Computed values

AgIrBa2N (space group P4/mmm, tetragonal), neutral Ir vacancy, 30-atom cell by MVS -> density of states within about 0.4 eV of the Fermi level 0.465 states/eV per atom
ordered SrSi0.25Ge0.75 (space group Pmm2, orthorhombic), As incorporated on the Ge sublattice (site 3 of 3), 1 in 12 by DFT-r2SCAN -> density of states within about 0.4 eV of the Fermi level 0.393 states/eV per atom
Al4Co6WTi (space group Pmmm, orthorhombic) by DFT-PBEsol -> density of states within about 0.4 eV of the Fermi level 0.681 states/eV per atom, spin polarisation near the Fermi level 7.11 %, largest spin moment on one atom 0.844 μB
Ni3Mg2P (space group P6_3/mmc, hexagonal) by BEEF-vdW -> density of states within about 0.4 eV of the Fermi level 0.507 states/eV per atom
Mn2Fe3Ga3 (space group Pmmm), neutral Fe vacancy (site 1 of 3), 32-atom cell by DFT-r2SCAN -> density of states within about 0.4 eV of the Fermi level 0.556 states/eV per atom, spin polarisation near the Fermi level -30.33 %, net spin moment of the cell 51.7 μB, largest spin moment on one atom 3.271 μB
W5Mo3 (space group P4/mmm), neutral W vacancy (site 2 of 3), 32-atom cell by optB88-vdW -> density of states within about 0.4 eV of the Fermi level 0.612 states/eV per atom
A15 Mo3Ge (space group Pm-3n), Co substituting for Ge, 25% Co by DFT (LDA) -> density of states within about 0.4 eV of the Fermi level 0.717 states/eV per atom, spin polarisation near the Fermi level -6.15 %, net spin moment of the cell 0.495 μB, largest spin moment on one atom 0.400 μB
Al2GaZnMg (space group I4mm, tetragonal), In incorporated on the Mg sublattice, 1 in 5 by mBEEF -> density of states within about 0.4 eV of the Fermi level 0.225 states/eV per atom
MoNbCr2N4 (space group P3m1, trigonal), C incorporated on the N sublattice (next to 3 Cr and 3 Nb), 1 in 16 by DFT-r2SCAN -> density of states within about 0.4 eV of the Fermi level 0.495 states/eV per atom
Pd5YSi (space group P4/mmm, tetragonal), neutral Si-on-Pd antisite defect (11-fold site), 28-atom cell by DFT-HSE06 -> density of states within about 0.4 eV of the Fermi level 0.236 states/eV per atom
Al7Au (space group Fm-3m, cubic), In incorporated on the Al sublattice (next to 12 Al), 1 in 56 by optB88-vdW (remark: doubtful) -> density of states within about 0.4 eV of the Fermi level 0.377 states/eV per atom
InGa3Sb4 (space group Pm-3m) by DFT-PBEsol -> density of states within about 0.4 eV of the Fermi level 0.541 states/eV per atom
Ga4AuPt3Ba2 (space group P-4m2, tetragonal) by DFT-PBEsol -> density of states within about 0.4 eV of the Fermi level 0.552 states/eV per atom
GaCoV2 (space group P4/mmm, tetragonal), neutral Co-on-Ga antisite defect, 32-atom cell by SOGGA11 -> density of states within about 0.4 eV of the Fermi level 1.207 states/eV per atom
InAgMg14 (space group P4/mmm, tetragonal), neutral Mg vacancy (site 5 of 5), 32-atom cell by r²SCAN+SOC -> density of states within about 0.4 eV of the Fermi level 0.410 states/eV per atom
Sc2MgBr6 (space group C2/m, monoclinic), neutral Sc vacancy, 27-atom cell by r²SCAN+rVV10 -> density of states within about 0.4 eV of the Fermi level 0.441 states/eV per atom
NiPd7Pt4 (space group P-3m1, trigonal), Co incorporated on the Pd sublattice (site 3 of 4), 3.57% Co by DFT-PBEsol (remark: doubtful) -> density of states within about 0.4 eV of the Fermi level 1.547 states/eV per atom, net spin moment of the cell 8.664 μB, largest spin moment on one atom 2.079 μB
V2NbC2 (space group R-3m, rhombohedral), neutral C vacancy, 35-atom cell by DFT-r2SCAN -> density of states within about 0.4 eV of the Fermi level 0.480 states/eV per atom
Pb3ScBa4O12 (space group Im-3m, cubic) by DFT-PBEsol -> density of states within about 0.4 eV of the Fermi level 0.648 states/eV per atom
ordered Sn0.5Si1.5GeC (space group P3m1, trigonal) by DFT-r2SCAN -> density of states within about 0.4 eV of the Fermi level 0.095 states/eV per atom
Ta3PbS6 (space group P63/mcm), neutral Ta vacancy (site 2 of 2), 40-atom cell by DFT-HSE06 -> density of states within about 0.4 eV of the Fermi level 0.254 states/eV per atom
BiAg3Au4 (space group Pmma, orthorhombic) by r²SCAN+SOC (remark: doubtful) -> density of states within about 0.4 eV of the Fermi level 0.281 states/eV per atom
Sr8Te3Se3 (space group C2/m) by DFT-PBEsol -> density of states within about 0.4 eV of the Fermi level 0.300 states/eV per atom, energy of mixing from Sr4Te3 and Sr4Se3 in the R-3m structure 20.77 meV/atom
AlWTi2 (space group Fm-3m, cubic), neutral W-on-Al antisite defect, 32-atom cell by DFT-PBEsol (remark: doubtful: the average over energy may be far from the value at the Fermi level itself, and can even change the other way) -> density of states within about 0.4 eV of the Fermi level 0.810 states/eV per atom
MnFe9Pt2 (space group P4/mmm), Ru substituting for Fe (site 3 of 4), 1 in 36 by DFT-r2SCAN -> density of states within about 0.4 eV of the Fermi level 0.780 states/eV per atom, spin polarisation near the Fermi level -51.17 %, net spin moment of the cell 114.4 μB, largest spin moment on one atom 3.205 μB
Sc2CoAl8 (space group P4/mmm), Ti substituting for Sc, 1 in 8 by DFT-HSE06 -> density of states within about 0.4 eV of the Fermi level 0.260 states/eV per atom
ordered Mg0.625Zn0.375 (space group P6_3/mcm, hexagonal) by DFT-PBEsol -> density of states within about 0.4 eV of the Fermi level 0.353 states/eV per atom
FeMn2Si (space group I4/mmm, tetragonal), neutral Mn vacancy (next to 4 Fe and 4 Mn), 32-atom cell by DFT-PBEsol (remark: doubtful) -> density of states within about 0.4 eV of the Fermi level 0.960 states/eV per atom, spin polarisation near the Fermi level 65.00 %, net spin moment of the cell 9.318 μB, largest spin moment on one atom 2.416 μB
NbTi4C4 (space group I4/m, tetragonal) by HISS -> density of states within about 0.4 eV of the Fermi level 0.279 states/eV per atom
Sc5GeS5 (space group C2/m, monoclinic), Cl incorporated on the S sublattice (site 2 of 3), 1 in 20 by DFT (LDA) -> density of states within about 0.4 eV of the Fermi level 0.257 states/eV per atom
HfMnInS3 (space group Cmcm) by r²SCAN+rVV10 (remark: not the ground state) -> density of states within about 0.4 eV of the Fermi level 0.288 states/eV per atom, spin polarisation near the Fermi level -86.43 %, largest spin moment on one atom 3.934 μB
CoIrSi (space group P4/nmm, tetragonal), Ru incorporated on the Ir sublattice, 1 in 8 by DFT-HSE06 (remark: doubtful: a missing or small moment may come from starting with too little spin, or none) -> density of states within about 0.4 eV of the Fermi level 0.539 states/eV per atom